[LAK on r2SCAN geometries] amorphous InGaZnO4 of low density (5.53 g/cm³), O atom (of a hydroxyl; neighbours Ga at 1.98 Å (which has 5 O), Zn at 2.04 Å (5 O), Ga at 2.26 Å (5 O); H at 0.967 Å; 0.97 Å from the defect) at interstitial H (charge +1; as a hydroxyl; nearest metals Zn at 2.4 Å, Ga at 2.6 Å, Ga at 2.6 Å, In at 3.1 Å and Zn at 3.2 Å) (remark: such values missed their lab check; a learned potential made the glass): NQCC C_Q for ¹⁷O = -6.55 MHz, asymmetry parameter η of the electric field gradient tensor = 0.49
[HSE06 ΔSCF on r2SCAN+rVV10 geometries] OH-terminated m-HfO2(-111) (terminal OH: 2.3 nm⁻², bridging OH: 2.3 nm⁻²), surface Hf atom (bonded to 6 O, and to N of the adsorbate; 1.7 Å below the adsorbate-free surface's top heavy atom; one of 2 alike) beside the adsorbed product of the step O-Hf(NMe2)3* → O-Hf(NMe2)(NMeCH2)* + HNMe2 (earlier: Hf(NMe2)4 binds at O-H and loses NMe2 as HNMe2), surface coverage 0.76 nm⁻² (remark: its lab check passed, but had no case like this; its calibration, in a metal, may not carry over; the product may have lower forms; less sure for a transition metal in a compound): Hf 4f7/2 core ionization energy (relative to the vacuum level of the surface with no adsorbate, calibrated using one experimental peak) = 21.21 eV
[ωB97X-D3(BJ)] gaseous SbOF3⁺, doublet, cation of: trifluorooxoantimony: Hirshfeld charge on Sb = 1.24 e, Hirshfeld charge on O = 0.02 e, Hirshfeld net atomic charge on each fluorine = -0.09 e, Hirshfeld Nα − Nβ for the Sb atom = 0.05, Hirshfeld Nα − Nβ for the O atom = 0.96, Hirshfeld spin population per F atom = -0.01
[HSE06-D3(BJ)//r2SCAN+rVV10] α-cristobalite SiO2(101) with 4.9 single silanols per nm², etch step (*O)3Si(OH) + H2O(g) → (*O)2Si(OH)2 + *OH (H2O breaking the Si-O back bond), 1.63 nm² cell (remark: not checked against measurements): initial-state adsorption energy E_ads (negative values indicate binding) = -0.71 eV, reaction energy with the separated reactants as the zero of energy = 0.38 eV, product energy relative to the isolated reactants, at the most favourable site found = -0.05 eV
[harmonic transition-state theory on RPBE//rev-vdW-DF2] conversion of adsorbed CCHCHCHC and adsorbed oxygen into adsorbed CCHCHCC and adsorbed OH on Rh(211): log10 of the forward rate coefficient in s⁻¹ per surface site at 200 °C, for unit coverages of the reactants = -5.1, log10 of the forward rate coefficient in s⁻¹ per surface site at 300 °C, for unit coverages of the reactants = -2.0, log10 of the forward rate coefficient in s⁻¹ per surface site at 400 °C, for unit coverages of the reactants = 0.3, log10 kb (s⁻¹ per site, unit coverages) at 300 °C = 0.7
[HSE06-D3(BJ)//r2SCAN+rVV10] Si(110), with one F on each top Si atom, etch step (*Si)(*SiF)2SiF + HF(g) → (*Si)(*SiF)SiF2 + *SiHF (HF breaking the Si-Si chain bond), 1.25 nm² cell (remark: not checked against measurements): binding energy of the reactant to the surface (negative if bound) = -0.18 eV, product energy minus the sum of the isolated reactant energies = -0.13 eV
[harmonic transition-state theory on r2SCAN+rVV10//rev-vdW-DF2] surface reaction CH3C(CH)O_ads → CH3CO_ads + CH_ads over Ru(0001) (remark: the same calculation in rev-vdW-DF2 missed its lab check on barriers): lg(k_fwd/s⁻¹) at 200 °C = 8.0, lg(k_fwd/s⁻¹) at 300 °C = 8.8, lg(k_fwd/s⁻¹) at 400 °C = 9.3, log10 kb (s⁻¹ per site, unit coverages) at 300 °C = 5.1
[rev-vdW-DF2] conversion of adsorbed CH3OH and adsorbed chlorine into adsorbed CH3O and adsorbed HCl on Mo(321) (remark: not checked against measurements): surface reaction energy ΔE, each adsorbate in its own cell = 1.05 eV
[r2SCAN+rVV10 + SOC] C on Cl's site in free-standing monolayer BiOCl (remark: the same atoms are lower as another defect; such values missed their lab check): E(2+/2-) - E_VBM = 2.35 eV, E_CBM - E(2+/2-) = 0.50 eV, charge-state transition energy E(+2/-2) on the absolute vacuum scale = -5.39 eV
[PBEsol + Boltzmann transport with a constant mean free path] Li3Tl (Fm-3m), r2SCAN structure (remark: not checked against measurements): transverse ordinary magnetoresistance Δρ/ρ0 (three-axis mean, B × mean free path = 100 T·nm) = 0.45 %, transverse ordinary magnetoresistance Δρ/ρ0 (three-axis mean, B × mean free path = 1000 T·nm) = 18 %, relative resistivity change from orbital motion in a longitudinal magnetic field, averaged over three axes at Bℓ = 100 T nm = 0.30 %, relative resistivity change from orbital motion in a longitudinal magnetic field, averaged over three axes at Bℓ = 1000 T nm = 9.8 %
[B2GP-PLYP-D3(BJ)//ωB97X-D3(BJ)] gas-phase dissociative ionization e⁻ + SiCl(OMe)2 → SiCl(OMe)⁺ + OCH3 + 2 e⁻ (remark: not checked against measurements): Eth (thermochemical, 0 K) = 11.92 eV